First-principles data

## gas-phase ligand exchange between Sn(C2H5)Cl and Zn(C2H5)2 to form Sn(C2H5)2 and Zn(C2H5)Cl
ωB97X-D3(BJ) results
d(Sn–C) of the new bond in the first product: 2.18 Å
Mayer's bond order for the new tin-carbon bond in the first-listed product: 0.98
Sn Hirshfeld charge (first product): 0.32 e
Zn–Cl internuclear separation for the new bond in the second-listed product: 2.11 Å
Mayer bond order of the new Zn-Cl bond in the second product: 1.02
Hirshfeld (stockholder) charge on the second product's Zn atom: 0.50 e